DFT results

According to rev-vdW-DF2, ordered Sn0.75Ge0.25O (Cm, No. 8) (under uniaxial strain of +2% in the [001] direction, other dimensions fixed) has a mean NN distance of 2.148 Å, a shortest O nearest-neighbour distance of 2.007 Å and a distance from O to its farthest first-shell neighbor of 2.281 Å.
According to PBEsol, Ir6MoTi5 (Pm, No. 6) (under biaxial strain of +1.5% in the (010) plane, other dimensions fixed) has a mean NN distance of 2.623 Å, a shortest Mo nearest-neighbour distance of 2.623 Å and a distance from Mo to its farthest first-shell neighbor of 3.081 Å.
At the PBEsol level, O6Ti3V (R3, No. 146) (under uniaxial strain of +2.25% in the [11-20] direction, other dimensions fixed) shows a mean NN distance of 1.989 Å, a shortest V nearest-neighbour distance of 2.035 Å and a distance from V to its farthest first-shell neighbor of 2.053 Å.
At the PBEsol level, Ga4InN6Sc (P3m1, No. 156) (same cell size and shape as InGa4AlN6) shows a mean NN distance of 1.940 Å and a Sc-site bond length averaged over the 4 nearest neighbours of 2.016 Å.